formula & symmetry & method & remark & result \\
\hline
cubic MoNiSi & F-43m & PBEsol & - & electronic DOS in a window of about ±0.2 eV centered on the Fermi energy 1.100 states/eV per atom; average electron speed at the Fermi level 2.094 10⁵ m/s; spin polarization P close to the Fermi level 18.44 %; Hill-averaged shear modulus G$_{H}$ 45.43 GPa; isotropic Young's modulus in the Voigt–Reuss–Hill (VRH) scheme 126.6 GPa; C$_{11}$ 257.5 GPa \\
tetragonal WVN$_{2}$ & P4/mmm & WC & doubtful & electronic DOS in a window of about ±0.2 eV centered on the Fermi energy 0.710 states/eV per atom; average electron speed at the Fermi level 4.630 10⁵ m/s \\